diamond cubic Si, S_{Si}–H_{i} center, charge +1, C3v symmetry, local vibrational mode: the 2nd highest of 2, a bend or wag of H across its bond to Si, 2-fold degenerate / PBEsol at r2SCAN's lattice / harmonic vibrational frequency (64-site supercell, single k-point) 755 cm-1